First-principles data

WHfSi2 (space group P21/m, No. 11) was studied in r2SCAN, where its avg. NN distance at the Hf site (7 neighbors) equals 2.697 Å.